First-principles data

We ran DFT-PBE on Pb2ZrTiO6 (space group Pmm2) (remark: doubtful: it includes the strain energy of another functional's geometry) and found that its formation energy is -2.36 eV per atom.